Ca2BiO4 [Pbam]
functional: r2SCAN+rVV10
ν_NQR of the highest-frequency ²⁰⁹Bi line: 35.5 MHz